Within r2SCAN, W segregated at the Σ9 (221)[1-10] symmetric tilt grain boundary in fcc Ir (one solute atom per 0.89 nm²) (remark: not checked against measurements) is found to have a solute segregation energy at the fracture surface, lowest-energy site of both surfaces, relative to a substitutional site in bulk Ir (negative means attraction to the surface) of -0.41 eV.